- monoclinic HfO₂ (P2₁/c), substitutional vanadium impurity at the Hf site, charge -1, spin 1, about C1 symmetry, nucleus: O with 1 V at 2.02 Å and 2 Hf at 2.02 to 2.10 Å, 2.02 Å from the atom with the most spin: DD-PBE0 on HSE06 geometries isotropic ¹⁷O hyperfine coupling a 1.15 MHz, axial ¹⁷O hyperfine coupling b (A∥ = a + 2b) -1.17 MHz, quadrupole coupling eQVzz/h of ¹⁷O -1.39 MHz, net spin on the atom (in its Voronoi cell) 0.014 electrons
- alpha-Al2O3 (R-3c), interstitial Ru, charge -1, spin 1/2, about C1 symmetry, nucleus: O with 3 Al at 1.83 to 1.93 Å and 1 Ru at 2.25 Å, 2.25 Å from the atom with the most spin: HSE06 (remark: this charge is never the stable one) isotropic ¹⁷O hyperfine coupling a -58.5 MHz, axial ¹⁷O hyperfine coupling b (A∥ = a + 2b) -13.3 MHz, quadrupole coupling eQVzz/h of ¹⁷O 1.88 MHz, field-gradient asymmetry η 0.56, net spin on the atom (in its Voronoi cell) 0.076 electrons, net s spin on the atom (in its PAW sphere) 0.007 electrons